Simulation summary

compound	symmetry	case	method	E_form [eV]
Sn3GeO8	Cmmm, #65	neutral oxygen vacancy (V_{O}) (site 1 of 3), 24-atom cell, chemical potentials of the pure elements	MACE-MPA-0 (machine-learned potential)	4.13